Simulation summary

With HSE06, we obtain for a N_O center in rutile GeO₂ (net spin 1 μB at charge +2 and 0 μB at charge +1, in a metastable form at charge +2) (remark: one charge is never the lowest (negative U); from an extrapolated curve; such values missed their lab check) a reorganisation energy λ for q = +2, starting at the q = +1 equilibrium geometry of 1.63 eV and a mean number of phonons emitted (Huang–Rhys factor) on relaxing in charge state +2 from the charge +1 geometry of 41.